{"compound": "InGaZnO4 in a low-density amorphous state at 5.53 g/cm³", "system": "O vacancy (charge +1; the missing O was bonded to 3 In and 1 Zn; nearest metals In at 1.9 Å, Zn at 2.2 Å, In at 2.5 Å, In at 2.8 Å and In at 2.9 Å)", "method": "HSE06", "remark": "not checked against measurements; a learned potential made the glass", "energy relative to the mean of the two neighbouring charge states (positive if this form is never stable) [eV]": 0.57}
{"compound": "amorphous oxide of Ga and Zn in the atomic ratio 5:1", "system": "O vacancy (charge +1; the missing O was bonded to 2 Ga and 1 Zn; nearest metals Ga at 1.7 Å, Ga at 2.5 Å, Zn at 2.8 Å, Ga at 3.4 Å and Ga at 3.6 Å)", "method": "HSE06", "remark": "not checked against measurements; a learned potential made the glass; it may ionize in a larger cell", "energy relative to the mean of the two neighbouring charge states (positive if this form is never stable) [eV]": 0.51}